Formula & Symmetry & Case & Method & Remark & Quadrupole coupling eQVzz/h of ⁹¹Zr [MHz] \\
\hline
monoclinic ZrO2 & P21/c & Cu on Zr's site, charge +1, spin 1, about C1 symmetry, nucleus: Zr with 7 O at 2.04 to 2.36 Å, 2.36 Å from the atom with the most spin & r2SCAN on HSE06 geometries & not checked against measurements; a lower, rearranged state exists & -33.7 \\